First-principles data

the hafnium zirconium titanium nitride Hf$_{2}$Zr$_{3}$TiN$_{6}$ (space group #8) ((001) plane strained biaxially by +1.5%, remaining dimensions unchanged) was studied in DFT-PBEsol, where its mean distance to the nearest neighbour equals 2.223 Å, its shortest distance from N to its first shell of neighbours equals 2.188 Å and its longest distance from N to its first shell of neighbours equals 2.326 Å.
the scandium gallium nitride Sc$_{3}$Ga$_{2}$N$_{5}$ (space group #12) was studied in DFT-PBEsol, where its formation energy equals -1.28 eV/atom.
KLuS2 (space group R-3m) (at 2 GPa) was studied in DFT-PBE, where its lowest optical phonon at the zone centre (negative if imaginary) equals 103.0 cm⁻¹.
the cesium sodium selenide CsNaSe (space group #129) was studied in DFT-PBEsol, where its static dielectric constant equals 9.1.